Calculated properties

bare Ru(0001) surface, reaction Ru(C6H6)(chd) → Ru(chd)* + C6H6* (Ru(C6H6)(chd) = (benzene)(1,3-cyclohexadiene)ruthenium) at a full inhibitor layer of aniline (bound by aniline → C6H6N* + ½ H2; 1.9 per nm²), 1.57 nm² cell; r2SCAN+rVV10 (remark: not checked against measurements; from a constrained structure, not a true saddle; the inhibitors move aside, over an unknown barrier; the top may be a constrained point on the way into the layer); apparent barrier (transition state vs. separated reactants): 0.31 eV; increase in TS energy caused by the inhibitor, relative to the uninhibited surface, each at its best site: 3.41 eV
bare W(110) surface, reaction [C4H7O]* + Hf(OtBu)4 → OtBu* + [C4H7O]Hf(OtBu)3* (Hf(OtBu)4 = tetrakis(tert-butoxo)hafnium) at a full inhibitor layer of butanal (bound by butanal → C4H7O* + ½ H2; 4.0 per nm²), 1.48 nm² cell; optB88-vdW//r2SCAN+rVV10 (remark: not checked against measurements; from a constrained structure, not a true saddle); apparent barrier (transition state vs. separated reactants): 3.86 eV; activation barrier from the adsorbed state: 4.90 eV